ferroelectric orthorhombic (Pca2_1) HfO₂(001) sandwiched between RhAl(110) electrodes under short-circuit conditions, 8 cation planes thick, CsCl-type RhAl strained to fit the film, abrupt single-domain model, polarization counted from cubic fluorite, polarized from bottom to top, with one O moved from the film's outermost layer into the electrode at the bottom interface, one per 79 Å², neutral cell by r2SCAN+rVV10 (remark: not checked against measurements; an electrode reconstructed) -> d(vacancy–nearest Rh) after relaxation 2.21 Å, d(vacancy–nearest O) after relaxation 2.15 Å, d(vacancy–nearest Hf) after relaxation 2.09 Å, d(vacancy–nearest Al) after relaxation 1.82 Å, distance from the moved O to the nearest Rh after relaxation 2.17 Å, distance from the moved O to the nearest O (after relaxation) 2.50 Å